Task: estimate the DFT (PBEsol) result for PtRhFe in P4/nmm.
Answer: formation enthalpy -0.09 eV per atom

Task: estimate the WC result for RhCr in Pmma (remark: doubtful: it includes the strain energy of another functional's geometry).
Answer: formation enthalpy -0.09 eV per atom

Q: What does HSE06 hybrid DFT give for HfAgScSe4 in Imma (remark: doubtful: it includes the strain energy of another functional's geometry)?
A: The formation enthalpy is -1.42 eV per atom.

Q: What does PET-OMat-S (machine-learned potential) give for Cu2ZnMnTe4 in P-42m (remark: not the ground state)?
A: The formation enthalpy is -0.19 eV per atom.